1. a-SiO2–Al3Ga interface: r²SCAN with HSE06 band edges (remark: a learned potential made the glass; doubtful) barrier height ΦBp 5.326 eV
2. In0.1875Al0.1875Ga0.625N/GaN heterojunction, (10−10) orientation, at the in-plane lattice constant of GaN: HSE06+SOC (remark: this method failed a lab check: barrier for holes) valence-band offset (In0.1875Al0.1875Ga0.625N minus GaN) -0.009 eV